Computed values

Q: What does r²SCAN give for chromium diffusing by the vacancy mechanism in RuSi (ruthenium monosilicide) [Pm-3m] (on Ru's site, paired with a vacancy of Ru) (remark: not checked against measurements; an upper bound; sensitive to the numerical settings; activation energies built on it missed their lab check)?
A: The migration barrier (in all three dimensions) is 3.68 eV and the top of the highest hop in which the guest moves (above the lowest guest-vacancy pair) is 3.02 eV.

Q: What does HSE06 ΔSCF on r2SCAN geometries give for a random atom in amorphous phase of In-Ga-Zn-O with 2:1:2 cation stoichiometry (defect-free) (remark: not checked against measurements; a learned potential made the glass)?
A: The core-level Ga 2p binding-energy shift (relative to its element's mean in the defect-free film, mean over 14 sites) is -0.05 eV, the core-level Ga 2p binding-energy shift (relative to its element's mean in the defect-free film, lowest of 14 sites) is -0.41 eV, the core-level Ga 2p binding-energy shift (relative to its element's mean in the defect-free film, highest of 14 sites) is 0.30 eV, the scatter (1σ) of the core-level Ga 2p binding-energy shift (over 14 sites) is 0.20 eV, the core-level Ga 2p binding-energy shift (relative to its element's mean in the defect-free film, mean over the 10 sites where it's bonded to 4 O) is -0.01 eV and the core-level Ga 2p binding-energy shift (relative to its element's mean in the defect-free film, mean over the 4 sites where it's bonded to 5 O) is -0.14 eV.

Q: What does r2SCAN+rVV10 give for the reaction CH3* + H* → CH4(g) (recombinative desorption) at two bonded surface atoms (C-CH3 and C-H) on otherwise hydrogen-terminated diamond(110) (1.07 nm² cell) (remark: the saddle covers only part of the step)?
A: The Bader charge of the reacting H atom at the transition state is 0.12 e.

Task: estimate the HSE06 ΔSCF result for an O atom (bonded to 3 Al at 1.73 to 1.86 Å; 2.4 Å from the defect's centre; 2.7 Å into the amorphous Al2O3 from the interface) at an O vacancy (charge 0; 4.4 Å into the amorphous Al2O3 from the interface) in a stack of amorphous Al2O3 on β-Ga2O3(-201) (remark: atoms' shifts narrowly missed their lab check; one small model of the interface; the glass has partly ordered; includes this model's interface dipole).
Answer: core-level O 1s binding-energy shift (relative to the mean line inside the β-Ga2O3 without the defect) 0.03 eV

Q: What does rev-vdW-DF2 give for subsurface interstitial N under the Si/Ti-terminated TiSi(210) surface (axes b < c < a, the most weakly bound atom of an adsorbed layer of 10.3 N atoms/nm² (10 per cell), with the others left on the surface, most stable site 2.15 to 4.3 Å deep) (remark: the layer reconstructs the surface, and other reconstructions may be lower)?
A: The height of N above the clean surface's top atoms is -4.36 Å, the distance from N to the nearest Si is 1.94 Å, the distance from N to the nearest Ti is 1.98 Å, the distance from N to the nearest other N of the layer is 5.36 Å and the Bader charge of N is -1.75 e.

Task: estimate the PBEsol on HSE06 geometries result for Y on Al's site next to a vacancy of N in wurtzite AlN [P63mc] (charge 0, spin 1/2, about Cs symmetry, nucleus: N with 4 Al at 1.92 to 1.93 Å and 1 Y at 2.85 Å, 2.85 Å from the atom with the most spin).
Answer: isotropic ¹⁴N hyperfine coupling a 19.2 MHz, axial ¹⁴N hyperfine coupling b (A∥ = a + 2b) 2.11 MHz, quadrupole coupling eQVzz/h of ¹⁴N 0.36 MHz and net spin on the atom (in its Voronoi cell) 0.051 electrons

Q: What does GGA-PBEsol give for the band of the umbrella of CH3 bonded to O (mixed with the C-C stretch of CH bonded to two C; one mode per cell) at the reacting site after the step O-H* + Hf(MeCp)2Me(OMe) → O-Hf(MeCp)2(OMe)* + CH4 on hydroxylated α-Al2O3(0001) with a bridging OH density of 15.3 nm⁻² (1.4 nm² cell) (remark: not checked against measurements; the product may have lower forms)?
A: The infrared intensity (per cell, field normal to the surface) is 0.7 km/mol.

Q: What does RPBE give for diffusion of the Cu self-interstitial along the Σ5 (310)[001] symmetric tilt grain boundary in θ-CuAl2 (remark: not checked against measurements)?
A: The segregation energy from the same defect in bulk CuAl2 (negative if bound) is -0.91 eV.

Task: estimate the HSE06 on r2SCAN geometries result for a Zn atom (bonded to 4 O; 3.89 Å from the defect) at an O vacancy with one H 2.2 Å away (charge -1; as H on metal; the missing O was bonded to 4 Zn; the metals nearest to the vacant site are Zn at 1.6 Å, Zn at 1.6 Å, Zn at 1.9 Å, Zn at 2.3 Å and Zn at 3.4 Å) in amorphous In-Zn-O with In:Zn = 1:5 (remark: such values missed their lab check; a learned potential made the glass; it may ionize in a larger cell; metals trap two of the electrons, and in HSE06 such forms are almost never as stable as charge +1).
Answer: quadrupole coupling C_Q of ⁶⁷Zn 17.8 MHz

Task: estimate the detailed balance with unit sticking on optB88-vdW//rev-vdW-DF2 result for adsorbed (CH3)2NNH2 on Co(0001) (remark: the same calculation in rev-vdW-DF2 missed its lab check on binding energies).
Answer: log10 of the desorption rate constant in s⁻¹ (200 °C) 4.2, log10 of the desorption rate constant in s⁻¹ (300 °C) 6.5 and log10 of the desorption rate constant in s⁻¹ (400 °C) 8.1

Task: estimate the PBE0-D3(BJ)/SMD//B3LYP-D4 result for the aqueous cleavage of the Si-Sb bond of SiH2(OH)-SbH2 (a cluster model of antimony-doped silicon) by HF with H3O⁺ (3 further explicit waters, etchant at 1 mol/L, its parts already together, associative path) (remark: this method missed its lab check).
Answer: Gibbs energy of the reactant complex relative to the separated reactants (25 °C) 14.0 kJ/mol, Gibbs energy of the first transition state relative to the separated reactants (Si-F forms and H transfer, 25 °C) 71.0 kJ/mol, Gibbs energy of the intermediate relative to the separated reactants (adduct, 25 °C) 65.9 kJ/mol, Gibbs energy of the second transition state relative to the separated reactants (Si-Sb breaks and H transfer, 25 °C) 79.4 kJ/mol and Gibbs energy of the product complex relative to the separated reactants (25 °C) -56.6 kJ/mol

Q: What does r2SCAN+rVV10 give for a Cl atom (bonded to W; Cl-W 2.35 Å) of intact adsorbed WCl6 on clean (111) surface of iridium (coverage 0.98 per nm²) (remark: at best metastable, as a reacted form is lower)?
A: The height above the adsorbate-free surface's top heavy atom is 4.8 Å.

Q: What does HISS + transition-state theory with r2SCAN prefactors give for the F dopant at the O site of amorphous Ga-Zn-O with cation ratio Ga:Zn = 1:5 (mean over sites) (remark: a learned potential made the glass; not checked against measurements; a lower hop is often missed; one hop doesn't show how mobile it is)?
A: The log10 of the lowest-barrier hop's rate per second (charge +1, F moves to another place, at 100 °C) is -6.8, the log10 of the lowest-barrier hop's rate per second (charge +1, F moves to another place, at 250 °C) is -1.1 and the log10 of the lowest-barrier hop's rate per second (charge +1, F moves to another place, at 400 °C) is 2.1.

Task: estimate the rev-vdW-DF2 result for dissociation of adsorbed SiHCl3 into adsorbed SiHCl2 and adsorbed Cl on Ni-terminated δ-Ni2Si(100), axes ordered b < a < c, at a CH2CHCH2 precoverage of 2.9 nm⁻² (1.05 nm² cell) (remark: the barrier may be too high, as the path starts above the reactants' lowest state; the layer rearranges into a higher form than its reference, and a lower one may exist).
Answer: Cl-Si distance in the transition state (breaking bond) 2.83 Å, magnitude of the transition state's imaginary frequency (rigid slab) 131 cm-1, net Bader charge on the adsorbate in the transition state -0.60 e and zero-point correction to the forward barrier -0.03 eV

Q: What does r2SCAN with half a core hole give for an O atom (neighbours Ga at 1.84 Å (which has 4 O), Zn at 1.87 Å (4 O), In at 2.19 Å (6 O); 2.65 Å from the defect) at an O vacancy (charge +2; the missing O was bonded to 2 In and 1 Zn; nearest metals In at 2.3 Å, In at 2.5 Å, Zn at 2.8 Å, Ga at 2.9 Å and Ga at 3.0 Å) in amorphous In-Ga-Zn oxide (In:Ga:Zn = 2:1:3) (1 eV broadening, energy scale calibrated to ZnO's measured peak) (remark: such values missed their lab check; a learned potential made the glass)?
A: The onset of the O K-edge absorption (where the cross-section reaches 0.25 Mb) is 531.81 eV, the centroid of the O K-edge absorption (over 528 to 548 eV) is 538.77 eV, the peak energy of the O K-edge absorption (1st of 3 peaks) is 534.2 eV, the peak energy of the O K-edge absorption (2nd of 3 peaks) is 536.6 eV and the peak energy of the O K-edge absorption (3rd of 3 peaks) is 544.9 eV.

Q: What does r2SCAN+rVV10 give for a loss peak (mostly the scissor of NH2 bonded to Si) in the infrared difference spectrum (after less before, reacting groups only, field normal to the surface, 20 cm-1 line width) of the step N-H* + HfBr4 → N-HfBr3* + HBr on β-Si3N4(0001) surface terminated with 6.0 NH2 and 6.0 NH per nm² (1.5 nm² cell) (remark: not checked against measurements; the product may have lower forms)?
A: The infrared intensity lost (per cell, as that of one line of the same height) is 170 km/mol.

Task: estimate the r²SCAN result for an O atom (bonded to 3 Ga; 3.35 Å from the defect) at an O vacancy holding one H (charge +1; as H on metal; the missing O was bonded to 2 Ga and 1 Zn; nearest metals Ga at 1.8 Å, Ga at 2.7 Å, Zn at 3.0 Å, Zn at 3.5 Å and Ga at 3.6 Å) in amorphous Ga-Zn-O with Ga:Zn = 1:1 (remark: such values missed their lab check; a learned potential made the glass).
Answer: quadrupole coupling C_Q of ¹⁷O 5.82 MHz and field-gradient asymmetry η 0.24

Task: estimate the GGA-PBEsol result for antipolar orthorhombic (Pbca) Hf0.5Zr0.5O2 doped with 12.5 cat.% Gd, charge-compensated by oxygen vacancies on 3.12% of the O sites (clamped to the polar phase's (001) plane at +2% biaxial strain, in its own lowest orientation, one quasi-random Hf14Zr14Gd4O62 cell) (remark: not checked against measurements).
Answer: energy relative to the polar Pca21 film -13.9 meV per formula unit

Task: estimate the r2SCAN with a full core hole result for an O atom (neighbours Ga at 1.82 Å (which has 4 O), Ga at 1.88 Å (4 O), In at 2.11 Å (5 O)) in amorphous phase of In-Ga-Zn-O with 1:3:2 cation stoichiometry (defect-free, quenched sample 6, 1 eV broadening, energy scale calibrated to ZnO's measured peak) (remark: not checked against measurements; a learned potential made the glass).
Answer: peak cross-section of the O K-edge absorption (1st of 4 peaks) 1.10 Mb, peak cross-section of the O K-edge absorption (2nd of 4 peaks) 0.82 Mb, peak cross-section of the O K-edge absorption (3rd of 4 peaks) 0.61 Mb and peak cross-section of the O K-edge absorption (4th of 4 peaks) 0.37 Mb

Task: estimate the r²SCAN result for an O atom (bonded to 1 Ga and 3 Zn; 3.67 Å from the defect) at interstitial H (charge -1; as a hydroxyl; nearest metals Ga at 2.5 Å, Zn at 2.5 Å, Ga at 2.5 Å, Ga at 2.7 Å and Ga at 2.8 Å) in amorphous Ga-Zn-O with Ga:Zn = 2:1 (remark: not checked against measurements; a learned potential made the glass; metals trap two of the electrons; without the cell's charged background, about 0.2 eV higher per unit of positive charge; with the core hole its sign may differ).
Answer: initial-state O 1s binding-energy shift (relative to its element's mean in the defect-free film) 0.68 eV and initial-state O 1s binding-energy shift (relative to the same atom without the defect) -0.05 eV

Q: What does PBEsol on HSE06 geometries give for a complex of a carbon-on-silicon antisite and a vacant silicon site (C_Si–Va_Si) in 3C-silicon carbide (3C polytype, charge -1, spin 3/2, about Cs symmetry, nucleus: Si with 4 C at 1.83 to 1.91 Å, 5.13 Å from the atom with the most spin)?
A: The net spin on the atom (in its Voronoi cell) is 0.011 electrons.

Q: What does LC-ωPBE-D3(BJ)/SMD//B3LYP-D4 with no outer waters give for the aqueous conversion of [Hf(C2H3O2)(OH)2(H2O)4]⁺ (distorted dodecahedral, singlet, ligand bound by 2 carboxyl O) to [Hf(C2H3O2)(OH)2(H2O)2]⁺ (octahedral, singlet, ligand bound by 2 carboxyl O) (balanced by liquid water; ligand, in any protonation state: acetate) (remark: not checked against measurements)?
A: The standard Gibbs energy change at 25 °C is -6.6 kJ/mol.

Q: What does RPBE give for Ti substituting for Si at the (101) twin boundary in MnP-type NiSi (one solute atom per 1.01 nm²) (remark: not checked against measurements; the fracture surfaces are metastable)?
A: The Rice-Wang change in the work of separation per solute atom (negative if embrittling) (solute at its most stable site on either fracture surface) is 0.21 eV.

Task: estimate the ωB97M-V/C-PCM//B3LYP-D4 result for the Ge-S bond-breaking step in wet etching of GeS2 (modeled by the GeH2(OH)-SGeH3 cluster) by liquid water (3 further explicit waters, in pure water, associative path) (remark: this method missed its lab check; the change with temperature is unreliable; rough, as its top isn't a saddle).
Answer: log10 of the Eyring rate per bond in s⁻¹ (80 °C, in pure water) -2.0 and log10 of the Eyring rate per bond in s⁻¹ (160 °C, in pure water) -0.9

Task: estimate the ωB97M-V/C-PCM//B3LYP-D4 with no outer waters result for the reaction [Co(H3SiO4)(H2O)5]²⁺ + H3SiO4⁻ ⇌ [Co(H3SiO4)2(H2O)4]⁺ + H2O in aqueous solution (ligand, in any protonation state: silicate) (remark: the same calculation in ωB97M-V/SMD missed its lab check).
Answer: log10 of the binding constant at 25 °C 24.5

Q: What does DLPNO-CCSD(T)/CBS//B3LYP-D4 plus ωB97M-V/SMD solvation give for oxidative attack by H2O2 on the Si–H bond of SiH(OH)2-H in water (3 further explicit waters, etchant at 1 mol/L, one-step oxidation) (remark: this method missed its lab check)?
A: The Gibbs energy barrier at 25 °C (largest rise from the reactants or any minimum reached first) is 121.0 kJ/mol and the log10 of the Eyring rate per bond in s⁻¹ (25 °C, 1 mol/L of etchant) is -8.4.

Task: estimate the r2SCAN + T-matrix and Boltzmann transport result for a substitutional tungsten impurity at the germanium site (W_Ge) in rutile germania (charge +1, 1 unpaired electron, no free-carrier scattering, averaged over directions) (remark: this method missed its lab check on dopants that give free carriers; the defect's scattering is probably a little low; leaves out scattering by the defect's spin or reorientation).
Answer: lattice thermal conductivity at 300 K (1e17 defects/cm³) 53.5 W/(m K), lattice thermal conductivity at 300 K (1e18 defects/cm³) 53.2 W/(m K), lattice thermal conductivity at 300 K (1e19 defects/cm³) 51.0 W/(m K), lattice thermal conductivity at 300 K (1e20 defects/cm³) 40.4 W/(m K) and lattice thermal conductivity at 300 K (1e21 defects/cm³) 20.8 W/(m K)

Task: estimate the RPBE on rescaled r2SCAN geometries result for the B-O interstitial pair in Ru (ruthenium metal) [P63/mmc] (96-site supercell, 4.85 Å apart, sharing no host neighbours, B beside 6 Ru, O beside 4 Ru) (remark: not checked against measurements; may not be converged with the cell's size).
Answer: binding energy (positive if they attract) 0.045 eV

Task: estimate the RPBE on r2SCAN geometries result for yttrium impurity atoms dissolved in MoC (molybdenum monocarbide) [P-6m2] (rich limits set by the pure elements or spontaneous vacancies, ignoring other compounds) (remark: the same calculation in r2SCAN missed its lab check).
Answer: equilibrium activation energy of diffusion by Mo vacancies, from its most stable site (Mo-rich) 7.79 eV and equilibrium activation energy of diffusion by Mo vacancies, from its most stable site (C-rich) 7.43 eV

Q: What does GGA-PBEsol give for Re-doped Cu Σ5 (310)[001] symmetric tilt grain boundary (fcc) (one solute atom per 0.81 nm²) (remark: only its sign in r2SCAN was checked against measurements)?
A: The Rice-Wang change in the work of separation per solute atom (negative if embrittling) (solute left where the cleavage finds it) is 1.54 eV.

Task: estimate the r2SCAN+rVV10 result for the band of the Si-O stretch of OH bonded to Si (mixed with the motion of the slab's own bonds; the higher in wavenumber of 2 such; one mode per cell) at the reacting site after the step O-HfCl3* + iPrOH → O-HfCl2(OiPr)* + HCl (earlier: HfCl4 binds at O-H and loses Cl as HCl) on alpha-cristobalite SiO2 (101) surface carrying 4.9 × 10¹⁴ single silanols/cm² (1.6 nm² cell) (remark: not checked against measurements; the product may have lower forms).
Answer: infrared intensity (per cell, field normal to the surface) 7.4 km/mol

Q: What does r2SCAN+rVV10 give for one HCl molecule in vitreous TiSi2O6 (at one cell's bottleneck, in a ring of 3 Ti, 3 Si and 6 O atoms, centred 2.05 Å from the nearest atom of the undisturbed glass, closest contact H to O 2.16 Å, at the transition state) (remark: a learned potential made the glass; for the intact gas, which may also react with the glass)?
A: The harmonic wavenumber of the guest with the glass held still (highest mode) is 2850 cm-1, the harmonic wavenumber of the guest with the glass held still (2nd highest mode) is 510 cm-1, the harmonic wavenumber of the guest with the glass held still (3rd highest mode) is 450 cm-1, the harmonic wavenumber of the guest with the glass held still (4th highest mode) is 260 cm-1 and the harmonic wavenumber of the guest with the glass held still (5th highest mode) is 230 cm-1.